Simulation summary

compound	space group	method	result	experiment
titanium vanadium tin carbide TiVSnC	P-3m1	r2SCAN+rVV10	total magnetic moment per atom 0.00 μ_B/atom	-
K2NiF4-type K<sub>2</sub>MgF<sub>4</sub>	-	DD-r2SCANH	calculated band-gap energy 12.78 eV	-
molybdenum iridium silicide Mo<sub>6</sub>IrSi	Pm-3	time-dependent LDA	energy loss at the strongest EEL peak by time-dependent density functional theory 24.8 eV	-
Sn3BrF5	P21/c	r²SCAN	calculated Kane energy E<sub>P</sub> of the lowest direct interband transition 1.55 eV	-
intermetallic Rh<sub>2</sub>FeIn	Fm-3m	r²SCAN	largest atom-resolved magnetic moment 3.49 μ_B; magnetization 0.88 T; magnitude of the spin polarisation of the Fermi-level density of states 62 %; lowest energy among non-FM spin configurations, referenced to FM 37 meV per magnetic atom	-
intermetallic YCuAl	P-62m	a learned potential, quasi-harmonic to first order, on a structure that the potential relaxed and DFT didn't	MLIP-predicted c-axis CTE at 300 K 15.3 ppm/K	-
gallium oxide Ga<sub>2</sub>O<sub>3</sub>	R3m	r2SCAN+rVV10	volumetric mass density 6.15 g/cm³; formation energy ΔE<sub>cp</sub> relative to the most competing phases 83 meV atom⁻¹; cohesive energy E<sub>c</sub> 4.99 eV/atom	Ga2O3 (hexagonal): density 6440 kg/m³; Ga2O3 (β, monoclinic, C2/m): cohesive energy 4.9031 eV per atom (0 K)
nickel platinum indium antimonide NiPtInSb	P3m1	r²SCAN	phonon contribution to the resistivity at T = 300 K along the best-conducting axis 6.37 μΩ·cm; resistivity anisotropy ρ<sub>max</sub>/ρ<sub>min</sub> 3.23; Ziman resistivity ρ<sub>e</sub>-ph at T = 77 K (r²SCAN) 1.54 μΩ·cm; temperature coefficient of the phonon-limited resistivity at 300 K in r2SCAN 0.351 % per K; Drude relaxation time at 300 K (r2SCAN) 14.2 fs; ħω_p (r²SCAN) 6.44 eV	-